DFT (r2SCAN) run on V3RuRh4 in Amm2, Ti_{V} defect (site 1 of 3), 1 in every 12 substituted (remark: doubtful: the cells may be in different spin or electronic states, so their differences needn't come from the stated change) finished: unit cell dimension a = 4.290 Å, unit cell dimension b = 5.425 Å, lattice parameter c = 9.340 Å, ⟨dNN⟩ (dopant site, 12-fold coordination) = 2.696 Å, relative change in mean atomic volume = 1.201 %
DFT (r2SCAN) run on PdSe (palladium(II) selenide) in P42/m finished: unit cell dimension a = 6.789 Å, lattice parameter c = 6.959 Å; vs experiment: a = 6.73, c = 6.91 Å (B34)
DFT (r2SCAN) run on BaLaF5 in C2/c, Y_{Ba} defect, 1 in every 6 substituted finished: unit cell dimension a = 4.459 Å, unit cell dimension b = 16.59 Å, lattice parameter c = 6.083 Å, ⟨dNN⟩ (dopant site, 8-fold coordination) = 2.364 Å, relative change in mean atomic volume = -2.799 %
DFT (r2SCAN) run on Al3P2As in Cmc21, Pb_{Al} defect (site 2 of 3), 1 in every 36 substituted finished: unit cell dimension a = 3.930 Å, unit cell dimension b = 20.40 Å, lattice parameter c = 6.447 Å, ⟨dNN⟩ (dopant site, 4-fold coordination) = 2.699 Å, relative change in mean atomic volume = 1.093 %
DFT (PBEsol) run on Hg4SiSe6 in Cc finished: unit cell dimension a = 12.84 Å, unit cell dimension b = 7.432 Å, lattice parameter c = 12.77 Å
DFT (r2SCAN) run on Fe2Co in I4/mmm, Ni_{Co} defect, 1 in every 9 substituted finished: unit cell dimension a = 2.831 Å, lattice parameter c = 8.652 Å, ⟨dNN⟩ (dopant site, 8-fold coordination) = 2.465 Å, relative change in mean atomic volume = 0.224 %
DFT (r2SCAN) run on Ti6Rh7Al16 in Fm-3m, Ni substituting for Rh (site 1 of 2), 1 in 7 finished: unit cell dimension a = 12.00 Å, ⟨dNN⟩ (dopant site, 8-fold coordination) = 2.453 Å, relative change in mean atomic volume = -1.045 %
DFT (PBEsol) run on Fe2Ni7 in P-62m finished: unit cell dimension a = 6.747 Å, lattice parameter c = 2.429 Å
DFT (PBEsol) run on EuMg2Sb2 in P-3m1, As_{Sb} defect, doped with 8.33% arsenic finished: unit cell dimension a = 4.644 Å, lattice parameter c = 7.473 Å, ⟨dNN⟩ (dopant site, 7-fold coordination) = 2.918 Å, relative change in mean atomic volume = -1.468 %
DFT (PBEsol) run on Hf2FeIn in P4/mmm finished: unit cell dimension a = 3.026 Å, lattice parameter c = 7.881 Å
DFT (PBEsol) run on Fe3Ge in Pm-3m, Ag_{Ge} defect, doped with 12.5% silver finished: unit cell dimension a = 3.602 Å, ⟨dNN⟩ (dopant site, 12-fold coordination) = 2.582 Å, relative change in mean atomic volume = 1.621 %
DFT (r2SCAN) run on SrRuO3 (SRO) in I4/mcm finished: unit cell dimension a = 5.515 Å, lattice parameter c = 7.979 Å
r²SCAN+D3(BJ) run on Ta2WMoS8 in P-6m2, Sb substituting for S (site 2 of 4), 12.5% Sb finished: unit cell dimension a = 3.248 Å, lattice parameter c = 25.26 Å, ⟨dNN⟩ (dopant site, 3-fold coordination) = 2.892 Å, relative change in mean atomic volume = 2.906 %
DFT (r2SCAN) run on CdZnTe2 in P-4m2 finished: unit cell dimension a = 4.468 Å, lattice parameter c = 12.75 Å
DFT (PBEsol) run on Cd4Zn2S3Te3 in P1, Au_{Cd} defect (site 3 of 4), 1 in every 8 substituted finished: unit cell dimension a = 4.154 Å, unit cell dimension b = 7.474 Å, lattice parameter c = 11.16 Å, ⟨dNN⟩ (dopant site, 4-fold coordination) = 2.531 Å, relative change in mean atomic volume = -1.649 %
DFT (r2SCAN) run on Mn2Ge in P63/mmc finished: unit cell dimension a = 4.243 Å, lattice parameter c = 5.277 Å
DFT (r2SCAN) run on BaSc2Te4 in Cmcm, Cd_{Sc} defect, 1 in every 8 substituted finished: unit cell dimension a = 4.384 Å, unit cell dimension b = 14.10 Å, lattice parameter c = 14.79 Å, ⟨dNN⟩ (dopant site, 6-fold coordination) = 3.060 Å, relative change in mean atomic volume = 0.596 %
DFT (PBEsol) run on Ti2Ag in P2/m finished: unit cell dimension a = 3.965 Å, unit cell dimension b = 4.134 Å, lattice parameter c = 6.322 Å, ρ_calc = 6.873 g/cm3, avg. NN distance rNN = 2.807 Å, avg. distance from Ti to its 12 NNs = 2.854 Å
DFT (r2SCAN) run on Cd2SnO4 in Pbam, Be substituting for Sn, 1 in 4 finished: unit cell dimension a = 5.637 Å, unit cell dimension b = 9.673 Å, lattice parameter c = 3.186 Å, ⟨dNN⟩ (dopant site, 6-fold coordination) = 2.101 Å, relative change in mean atomic volume = -2.268 %
DFT (r2SCAN) run on Ba2BO3Br in P-3m1, Ga_{B} defect, 1 in every 6 substituted finished: unit cell dimension a = 5.615 Å, lattice parameter c = 11.00 Å, ⟨dNN⟩ (dopant site, 3-fold coordination) = 1.764 Å, relative change in mean atomic volume = 2.542 %
hybrid DFT (HSE06) run on Fr2ScTlBr6 in Fm-3m, I_{Br} defect, 1 in every 24 substituted finished: unit cell dimension a = 11.78 Å, avg. dopant–NN distance = 2.891 Å, relative change in mean atomic volume = 1.107 %
DFT (r2SCAN) run on Sc3InN4 in I4/mmm, C substituting for N (next to 2 In and 4 Sc), 12.5% C finished: unit cell dimension a = 4.552 Å, lattice parameter c = 9.234 Å, ⟨dNN⟩ (dopant site, 6-fold coordination) = 2.294 Å, relative change in mean atomic volume = 1.434 %
DFT (PBEsol) run on Ir4NiCuGa2 in P4/mmm finished: unit cell dimension a = 4.199 Å, lattice parameter c = 5.948 Å
DFT (r2SCAN) run on InAl2B2As5 in Cm finished: unit cell dimension a = 6.614 Å, unit cell dimension b = 3.818 Å, lattice parameter c = 16.19 Å